## Cu4SnTe4 (space group C2/m)
r2SCAN results
mean atomic volume: 24.6 Å³/atom

## trigonal IrNiSrO6 (space group P-31c)
r²SCAN+U results
mean atomic volume: 13.1 Å³/atom